Calculated properties

amorphous SiO2 with 4.1 OH/nm², reaction AlMe2(OiPr) → AlC4H10O* + CH3* (AlMe2(OiPr) = isopropoxodimethylaluminium), at a gas pressure of 10 Pa, in a 1.45 nm² simulation cell / transition-state theory on ωB97M-V//r2SCAN+rVV10 (remark: r2SCAN+rVV10 missed its lab check on sticking probabilities; one patch of a glass that a learned potential made; the adsorbed and transition states count from slightly different forms of the surface; the slab has a lower form; with estimated vibrations) / log10(k/s⁻¹) from the adsorbed state at 250 °C -22.1
amorphous HfO2 with 6.7 OH/nm², reaction O-[C3H9Si]* + HfCp(NMe2)3 → O-Hf(C5H5)(NMe2)2* + [C3H9Si]NMe2 (HfCp(NMe2)3 = (cyclopentadienyl)tris(dimethylamido)hafnium) at a full inhibitor layer of (dimethylamino)trimethylsilane (bound by SiMe3(NMe2) + H* → SiC3H9* + C2H7N; 2.5 per nm²), less one molecule per cell,, at a gas pressure of 10 Pa, in a 1.19 nm² simulation cell / transition-state theory on ωB97M-V//r2SCAN+rVV10 (remark: not checked against measurements; from a constrained structure, not a true saddle; one patch of a glass that a learned potential made; the true top may be higher; with estimated vibrations) / log10(k/s⁻¹) from the adsorbed state at 250 °C -6.8
clean Ru(0001), reaction [C2F3O2]* + HfCp(NMe2)3 → NMe2* + [C2F3O2]Hf(C5H5)(NMe2)2* (HfCp(NMe2)3 = (cyclopentadienyl)tris(dimethylamido)hafnium) at a full inhibitor layer of CF3COOH (bound by CF3COOH → C2O2F3* + ½ H2; 6.3 per nm²), less one molecule per cell,, at a gas pressure of 10 Pa, in a 1.57 nm² simulation cell / transition-state theory on optB88-vdW//r2SCAN+rVV10 (remark: not checked against measurements; from a constrained structure, not a true saddle; the adsorbed precursor is ionized, so this holds only at about one per cell; with estimated vibrations) / log10(k/s⁻¹) from the adsorbed state at 250 °C -35.8
clean W(110), reaction [C4H12NSi]* + HfCp(NMe2)3 → NMe2* + [C4H12NSi]Hf(C5H5)(NMe2)2* (HfCp(NMe2)3 = (cyclopentadienyl)tris(dimethylamido)hafnium) at a full inhibitor layer of bis(dimethylamino)dimethylsilane (bound by SiMe2(NMe2)2 → SiC4H12N* + C2H6N*; 1.3 per nm²), at a gas pressure of 10 Pa, in a 1.48 nm² simulation cell / transition-state theory on rev-vdW-DF2//r2SCAN+rVV10 (remark: not checked against measurements; from a constrained structure, not a true saddle; with estimated vibrations) / log10(k/s⁻¹) from the adsorbed state at 250 °C -29.3
Si(100)-(2×1), with one H on each dimer atom, reaction Si-H* + SiMe3(NMe2) → Si-NMe2* + SiHMe3 (SiMe3(NMe2) = (dimethylamino)trimethylsilane), 1.18 nm² cell, gas at 10 Pa / transition-state theory on rev-vdW-DF2//r2SCAN+rVV10 (remark: this method missed its lab check on sticking probabilities; with estimated vibrations) / log10(k/s⁻¹) from the adsorbed state at 250 °C -3.0
OH- and NH-terminated β-Si3N4(0001) (6.0 OH/nm², 6.0 NH/nm²), reaction O-[C3H9Si]* + MoCl5 → O-MoCl4* + [C3H9Si]Cl at a full inhibitor layer of (dimethylamino)trimethylsilane (bound by SiMe3(NMe2) + H* → SiC3H9* + C2H7N; 2.0 per nm²), at a gas pressure of 10 Pa, in a 1.50 nm² simulation cell / transition-state theory on HSE06-D3(BJ)//r2SCAN+rVV10 (remark: not checked against measurements; from a constrained structure, not a true saddle; its electronic state is in doubt; the slab has a lower form; with estimated vibrations) / log10(k/s⁻¹) from the adsorbed state at 400 °C -7.0
amorphous Al2O3 with 7.2 OH per nm², reaction O-H* + Hf(NMe2)4 → O-Hf(NMe2)3* + HNMe2 (Hf(NMe2)4 = tetrakis(dimethylamido)hafnium) at a full inhibitor layer of ethanol (bound by EtOH + OH* → C2H5O* + H2O; 5.4 per nm²), less one molecule per cell,, 1.11 nm² cell, gas at 10 Pa / transition-state theory on HSE06-D3(BJ)//r2SCAN+rVV10 (remark: not checked against measurements; from a constrained structure, not a true saddle; one patch of a glass that a learned potential made; the slab has a lower form; with estimated vibrations) / log10(k/s⁻¹) from the adsorbed state at 250 °C -5.5
bare Cu(111), reaction Ru(EtCp)(NC4H4) → Ru(EtCp)* + NC4H4* (Ru(EtCp)(NC4H4) = (ethylcyclopentadienyl)(pyrrolyl)ruthenium), 0.88 nm² cell, gas at 10 Pa / transition-state theory on rev-vdW-DF2//r2SCAN+rVV10 (remark: this method missed its lab check on sticking probabilities; a lower, reacted state exists; crowded by its periodic images) / log10(k/s⁻¹) from the adsorbed state at 250 °C 0.6